Crystal & Symmetry & Method & Remark & Alloy formation enthalpy from the Cm parent compounds Mg$_{2}$Sn$_{2}$Se$_{3}$Te and Zn$_{2}$Sn$_{2}$Se$_{3}$Te [meV atom⁻¹] \\
\hline
MgZnSn$_{2}$Se$_{3}$Te & Cm & DFT-PBEsol & doubtful: the cell and its end members may not have kept one structure & 9.209 \\